Calculated properties

CrMnSb2O8 (No. 65)
functional: DFT-PBEsol
net spin moment: 0.56 μB per atom

HgS (mercuric sulfide) (No. 160), constrained to the CdS lattice
functional: DFT-HSE06
computed lowest direct bandgap: 0.478 eV
measured: unstrained HgS (P3121): band gap 2.1 eV (red form)

In4SnS4 (Pa-3)
functional: DFT-r2SCAN
ΔEf: -0.67 eV/atom

ordered Sn0.2Ge0.8Se0.6Te0.4 (No. 107), -1% biaxial strain parallel to (110)
functional: DFT-PBEsol
strain energy Es: 2.301 meV per atom
average in-plane stress (σxx + σyy)/2 (tensile > 0): -1.428 GPa

CrAl (No. 227), +1.5% biaxial strain parallel to (110)
functional: rMS-RPBEl
largest local spin magnetic moment μ_spin: 2.773 Bohr magnetons
strain energy Es: 4.456 meV per atom
average in-plane stress (σxx + σyy)/2 (tensile > 0): 3.351 GPa

MoVPt2Se8 (No. 3)
functional: r2SCAN+rVV10
remark: doubtful
lattice parameter a: 5.985 Å
lattice constant b: 6.948 Å
c lattice constant: 6.231 Å
D_calc: 7.490 g/cc
average nearest-neighbor distance ⟨dNN⟩: 2.466 Å
cell angle beta (conventional cell): 90.14 degrees

C6H5N3OS (P21), at 4 GPa
functional: r2SCAN+D3(BJ)
first-shell S bond distance (max.): 1.711 Å
ΔV/V: -14.38 %

PtSn4 (No. 68), ε_[100] = +0.5%, uniaxial
functional: PET-OMat-S (machine-learned potential)
strain energy Es: 0.119 meV per atom
uniaxial stress (tension positive): 0.312 GPa